Simulation summary

WC predicts that chalcopyrite In0.5Ga0.5P [I-42d, No. 122] (remark: doubtful: it includes the strain energy of another functional's geometry) has an energy difference ΔE with respect to the P-4m2 phase of -11.46 meV per atom.